Simulation summary

| Crystal | Symmetry | Functional | Magnetization M [μ_B/atom] |
|---|---|---|---|
| IrCu2 | P-3m1, no. 164 | r2SCAN meta-GGA | 0.00 |